First-principles data

crystal; space group; case; theory; remark; electron affinity [eV]; experiment
rutile-type silicon(IV) oxide; -; (100) face, 6.3 Å film; revPBE; -; 3.71; SiO2 (amorphous): electron affinity 0.9 eV (298 K)
B3 zinc monoxide; -; (110) face, 11.3 Å film; r2SCAN meta-GGA; -; 4.63; ZnO (P63mc): electron affinity 4.17 eV (conduction band minimum relative to vacuum)
monoclinic molybdenum sulfoselenide (MoSeS); No. 12; atomically thin sheet, 1 layer; DFT-LDA; -; 4.31; -
monoclinic Hf₂SnS₃Se₃; No. 8; atomically thin sheet, 1 layer; PBE0@PBE; -; 4.84; -
trigonal ZrAsBr; No. 156; atomically thin sheet, 5 layers; PBE+D3(BJ); doubtful; 5.95; -
hexagonal boron monoarsenide (BAs); No. 194; atomically thin sheet, 2 layers; DFT-LDA; -; 4.82; -
monoclinic ordered BiSbS₀.₅Te₂.₅; No. 8; (010) face, 4.3 Å film; DFT (PBEsol); -; 3.54; -
In3AlP2As2; Cm; (010) surface, 4.1 Å film; DFT (PBEsol); -; 3.70; -
CdHfAs2O8; I-4m2; (100) surface, 6.9 Å film; DFT (PBE); -; 4.75; -
NaNO2; Imm2; (010) surface, 5.5 Å film; HSE06@PBE; -; 3.12; -
hexagonal cadmium(II) telluride; -; (112̄0) face, 9.2 Å film; DFT-LDA; -; 3.85; CdTe (zinc blende, F-43m): electron affinity 4.28 eV (300 K)
orthorhombic Al₃As₂Sb; No. 44; (010) face, 12.4 Å film; revTPSS; -; 4.37; -